Crystal	Symmetry	Case	Theory	Result
Ca2Pt2Cd	Immm	(010) surface, 5.8 Å film	r²SCAN	average nearest-neighbor distance 2.716 Å; slab thickness d between the centres of the outermost atoms 4.832 Å; minimum interatomic distance 2.539 Å
Mg2PbF6	P-31m	(11-20) surface, 10.6 Å film	r²SCAN	average nearest-neighbor distance 1.999 Å; slab thickness d between the centres of the outermost atoms 9.556 Å; minimum interatomic distance 1.898 Å
Ta2W3S8Se2	Cm	sheet, 2 layers	r2SCAN+D3(BJ)	average nearest-neighbor distance 2.436 Å; out-of-plane distance between the outermost atoms 9.582 Å; mean interlayer spacing ⟨d⟩ 6.213 Å
tetragonal CaMgY₂(110) surface	P4/mmm, no. 123	film 10.6 angstroms in thickness	r²SCAN	average nearest-neighbor distance 3.344 Å; slab thickness d between the centres of the outermost atoms 8.223 Å; minimum interatomic distance 3.193 Å